First-principles data

W on Si's site near the interface of SiO2 on Si3N4, 1.2 Å into the amorphous SiO2 from interface 2, at a site bonded to 1 N + 3 O by TASK (remark: one site in one model; a metastable level in HSE06; includes a wider rearrangement of the stack; the same calculation in HSE06 missed its lab check) -> Et − Ev (0/-1), a-Si3N4 3.38 eV
nitrogen vacancy near the a-Al2O3/a-Si3N4 interface, within a-Si3N4, 3.1 Å beyond interface 2, first shell of 3 Si by HISS (remark: one site in one model; a metastable level in HSE06; the glass itself may hold the carrier; the carrier is trapped on other atoms nearby; not converged with the cell's size; the same calculation in HSE06 missed its lab check) -> Et − Ev (+2/+1), a-Si3N4 0.30 eV